* near-interface Si vacancy in HfSiO4/Si(001), HfSiO4/Si(001) interface 1 at the upper face of the Si, 1.8 Å deep in Si, site with Si coordination number 4: hybrid DFT (HSE06) (remark: one site in one model; the defect moves or rebonds away from this site) total spin magnetization in charge state -2 0.00 Bohr magnetons, minimum Si–Si distance across the vacancy (q = -2) 2.39 Å